Computed values

r2SCAN predicts that a pair made of antisite P on the In sublattice and Mg on the In site in indium phosphide (InP) (defect charge of -1) (remark: such values missed their lab check, which had only other elements; one k-point can split like atoms by about 0.3 eV) has an initial-state ΔBE(P 2p) vs. defect-free crystal (single atom at r = 1.2 Å from defect center) of 0.04 eV, an initial-state ΔBE(P 2p) vs. defect-free crystal (single atom at r = 1.6 Å from defect center) of 1.23 eV, an initial-state ΔBE(P 2p) vs. defect-free crystal (single atom at r = 2.6 Å from defect center) of 0.36 eV, an initial-state ΔBE(P 2p) vs. defect-free crystal (single atom at r = 3.0 Å from defect center) of -0.83 eV, an initial-state ΔBE(In 3d) vs. defect-free crystal (single atom at r = 3.3 Å from defect center) of -0.22 eV and an initial-state ΔBE(P 2p) vs. defect-free crystal (single atom at r = 3.5 Å from defect center) of 0.42 eV.
G0W0@ωB97X-D3(BJ)//ωB97X-D3(BJ) predicts that gaseous MoCp(allyl)(CO)2 (name: (allyl)dicarbonyl(cyclopentadienyl)molybdenum) (remark: not checked against measurements) has an ionisation energy of occupied level 1, counted from the highest, degenerate levels grouped of 7.1 eV, an ionisation energy of occupied level 2, counted from the highest, degenerate levels grouped of 7.8 eV, an ionisation energy of occupied level 3, counted from the highest, degenerate levels grouped of 8.8 eV, an ionisation energy of occupied level 4, counted from the highest, degenerate levels grouped of 9.7 eV, an ionisation energy of occupied level 5, counted from the highest, degenerate levels grouped of 10.9 eV and an ionisation energy of occupied level 6, counted from the highest, degenerate levels grouped of 13.2 eV.
r2SCAN gives a Ga atom (bonded to 4 O; 3.84 Å from the defect) at an O vacancy with one H 2.5 Å away (charge -1; as H on metal; the missing O was bonded to 3 Ga; the metals nearest to the vacant site are Ga at 1.1 Å, Ga at 1.6 Å, Ga at 2.5 Å, Ga at 3.1 Å and Ga at 3.4 Å) in amorphous Ga2O3 (a-Ga2O3) (remark: not checked against measurements; a learned potential made the glass; metals trap two of the electrons; without the cell's charged background, about 0.2 eV higher per unit of positive charge; with the core hole its sign may differ) an initial-state Ga 1s core-level shift (CLS) from the mean Ga binding energy in the defect-free film of 0.15 eV and an initial-state gallium 1s core-electron binding energy minus that of the same atom without the defect of 0.05 eV.
HSE06 gives Co on the Zr site in monoclinic zirconia (charge +1, spin 2, about C1 symmetry, nucleus: O with 1 Co at 2.02 Å and 3 Zr at 2.17 to 2.51 Å, 2.02 Å from the atom with the most spin) (remark: a lower, rearranged state exists; the ground state is unsure) an isotropic hyperfine interaction with the oxygen-17 nucleus of -4.66 MHz, a ¹⁷O anisotropic HFCC A_aniso (A∥ = A_iso + 2A_aniso) of -1.63 MHz, an eQV_zz/h at the ¹⁷O nucleus of -4.86 MHz, an electric field gradient asymmetry parameter of 0.34, a net unpaired spin inside the atomic Voronoi polyhedron of -0.015 electrons and a s contribution to the site's PAW-sphere spin magnetisation of 0.002 electrons.
r2SCAN+rVV10 gives the reaction HI(g) → I(surface) + 1/2 H2(g) on I-covered Au(100) at a coverage of 11.9 I atoms/nm², starting from the clean surface (1.34 nm² surface cell) (remark: this method missed its lab check; a lower structure may exist; a rebuilt layer, which a real surface needn't reach) an integral reaction energy at this coverage, averaged from zero coverage of -0.82 eV.
PBEsol on HSE06 geometries gives interstitial H (charge -1; 0.9 Å into the Si from the Si/SiO2 interface at the channel's upper face; nearest its centre are H at 0.0 Å, Si at 1.6 Å and O at 2.3 Å) in a stack of film of HfO2 on SiO2-covered Si(001) (remark: atoms' shifts narrowly missed their lab check; one small model of the interface) a defect-induced initial-state Si 2p binding-energy shift averaged over 2 atoms 3.0 Å from the defect center of -0.40 eV, a defect-induced Si 2p BE shift in the initial-state approximation (one atom, 3.2 Å from the defect center) of -0.27 eV, a defect-induced Si 2p BE shift in the initial-state approximation (one atom, 3.3 Å from the defect center) of -0.27 eV, a defect-induced O 1s BE shift in the initial-state approximation (one atom, 3.3 Å from the defect center) of -1.02 eV, a defect-induced Si 2p BE shift in the initial-state approximation (one atom, 3.4 Å from the defect center) of -0.50 eV and a defect-induced Si 2p BE shift in the initial-state approximation (one atom, 3.6 Å from the defect center) of -0.25 eV.
LAK on r2SCAN geometries gives an In atom (bonded to 6 O at 2.07 to 2.38 Å) (the higher in coupling of 2 such) in amorphous ternary oxide containing indium and zinc in a mole ratio of 2 to 1 (pristine structure from quench run 7) (remark: such values missed their lab check, which had only other elements; a learned potential made the glass; the sign means little, as η is near 1) a C_Q(¹¹⁵In) of 245 MHz.
PBE0-D3(BJ)//ωB97X-D3(BJ) predicts that the protolytic ligand substitution of RhCl3(g) with CH3C(O)OH(g) that produces Rh(CH3C(O)O)Cl2(g) and releases HCl(g) (remark: the same calculation in ωB97M-V missed its lab check on activation energies; a ground state's spin is unsure) has an enthalpic barrier at 298 K from infinitely separated reactants along the triplet reaction path of -34.1 kJ/mol.
ωB97M-V/C-PCM//B3LYP-D4 gives the aqueous cleavage of the In-P bond of In(OH)2(H2O)-PH2 (a cluster model of InP) by OH⁻ (1 further explicit water, etchant at 1 mol/L, hydrolysis) (remark: this method missed its lab check; includes the metal's uptake of water; the metal may hold too few waters; with so few waters the separated reactants lie too high, so the etchant seems too reactive) a ΔGRC relative to isolated reactants (T = 25 °C) of -84.9 kJ/mol, a relative free energy of transition state 1 from the separated reactants, In–P dissociation, 25 °C of 27.2 kJ/mol, a ΔG_INT relative to infinitely separated reactants (bond cleaved, no new group besides water bound to the metal), 25 °C of 17.7 kJ/mol, a ΔG of TS2 vs. separated reactants (H transfer, 25 °C) of 20.2 kJ/mol and a free energy of the product complex with respect to the isolated reactants at 25 °C of -50.9 kJ/mol.
TASK gives interstitial O close to the a-Al2O3/(-201)-oriented β-Ga2O3 interface (4.2 Å into the β-Ga2O3 from interface 1, bonded to 2 O at charge +2, bonded to 3 Ga at charge -2) (remark: one site in one model; its depth differs with its charge; the same calculation in HSE06 missed its lab check) a defect effective U parameter centered on charge state +1 of 1.21 eV and a defect effective U parameter centered on charge state 0 of 1.70 eV.
LDA gives perovskite SrTiO3 with 4 Ba for Sr in 8 formula units (one quasi-random cell, (110) film at -2% biaxial strain, space group Ama2, pseudocubic axes a ≤ b) (remark: the same calculation in r2SCAN+rVV10 missed its lab check; for one orientation of the dopants; the cell is polar, so this may be a frozen ferroelectric's response; r2SCAN+rVV10 missed a lab check of how strain shifts anatase's soft mode; omits the quantum motion that keeps real SrTiO3 non-polar) an a-axis soft-mode frequency of 97 cm-1, a soft TO mode frequency for E ∥ b of 97 cm-1, a soft TO mode frequency for E ∥ c of 106 cm-1, a relative contribution of the soft mode to the lattice dielectric constant along a of 0.15, a ratio of the soft-mode dielectric strength to the ionic permittivity along b of 0.15 and a fraction of the c-axis ionic permittivity due to the soft mode of 0.10.
r2SCAN gives an O atom (bonded to 1 In, 1 Ga and 2 Zn; 3.06 Å from the defect) at an O vacancy holding two H (charge +2; as one H on metal and a hydroxyl; the missing O was bonded to 1 In and 2 Zn; nearest metals Zn at 1.9 Å, Zn at 2.0 Å, In at 2.1 Å, In at 3.3 Å and Ga at 3.4 Å) in amorphous InGaZnO_x (In/Ga/Zn molar ratio 3/1/2) (remark: such values missed their lab check; a learned potential made the glass; the sign means little, as η is near 1) a ¹⁷O quadrupole coupling C_Q (eQV_zz/h) of -1.95 MHz and a quadrupolar asymmetry parameter ηQ of 0.90.
rev-vdW-DF2//r2SCAN+rVV10 gives the etch step (*N)(*O)2Si(NH2) + HF(g) → (*N)(*O)SiF(NH2) + *OH (HF breaking the Si-O back bond, with a neighbouring group of the surface as the proton's relay) on amorphous Si2N2O with 1.7 NH2, 3.4 OH and 3.4 NH per nm² (at the Si that starts bonded to O at 1.63, O at 1.64, N at 1.71 and N at 1.72 Å, whose 1.63 Å bond breaks, 1.18 nm² cell) (remark: not checked against measurements; one patch of a glass that a learned potential made; one site of one small amorphous model; the surface is metastable, as it has a lower form) a pre-reaction adsorption energy (negative = favorable) of -0.94 eV and a reaction energy at the most favourable site found (product relative to separated reactants) of -0.49 eV.
r2SCAN gives the polar Pca2₁ phase of HfO2 with 3.12 cat.% Sr and compensating vacancies on 1.56% of O sites (polar-phase (001) in-plane lattice, ε∥ = +2%, this phase in its lowest-energy epitaxial orientation, single quasirandom Hf31SrO63 supercell) (remark: not checked against measurements) a smallest pseudocubic lattice constant of 4.987 angstrom, an intermediate pseudocubic lattice parameter of 5.136 angstrom and a longest pseudocubic axis of 5.364 angstrom.
CCSD(T)//ωB97X-D3(BJ) predicts that the vapor-phase ligand metathesis of PtCl2(CO)2 with SiF4 giving PtClF(CO)2 and SiClF3 (remark: not checked against measurements) has an enthalpy change from reactants to products at 298 K of 130.8 kJ/mol.
HSE06-D3(BJ)//r2SCAN+rVV10 predicts that the reaction Cu* + Cl* + THF(g) → Cu vacancy + CuCl(THF)(g) at a top Cu atom (originally bonded to 3 Cl) on CuCl(110) surface (1.60 nm² surface cell) (remark: not checked against measurements; the whole slab distorted, so it may not be the real surface) has an overall reaction energy, normalized per atom removed of 1.54 eV.